Calculated properties

- Zr2IrP in P21/m, (010) surface, 5.7 Å film: DFT-HSE06 calculated band gap 0.0 eV